Calculated properties

formula, space group, theory, remark, formation enthalpy [eV atom⁻¹]
As1 I4 Sb3 Te4, Cm, LDA, doubtful: it includes the strain energy of another functional's geometry, -0.3
B2 In1 P2 Sb1, P3m1, BEEF-vdW, -, 0.3
Ba2 O6 Ta1 Tl1, Fm-3m, SCAN, -, -2.7
MoNiGa, P-62m, HSE06, doubtful: it includes the strain energy of another functional's geometry, 0.0
Pt4P3N5, R3, r2SCAN, -, -0.1
PtRh5, P-62m, PET-OMat-S (machine-learned potential), -, 0.0
Mo5 W4, P-3m1, PET-MAD-S 1.6 (machine-learned potential), -, 0.0
ordered Mg0.6Zn0.4O, R-3m, HSE06, -, -2.2